DFT results

crystal	case	functional	remark	core-level Mo 3d5/2 binding energy (from the Fermi level, calibrated to one measured line) [eV]	core-level Mo 3d5/2 binding-energy shift (relative to the substrate's own line) [eV]
0.5 ML O(3-fold hollow)/Mo(110)-(2×1)	surface Mo atom (bonded to O and 10 Mo, and to O of the adsorbate; 1.2 Å below the adsorbate-free surface's top heavy atom; one of 2 alike) beside intact adsorbed MoOCl4, adsorbate coverage of 0.89 per nm²	PBEsol ΔSCF on r2SCAN+rVV10 geometries	its lab check passed, but had no case like this; partly dissociated, with a bond stretched by over 18%; at best metastable, as a reacted form is lower	228.13	0.24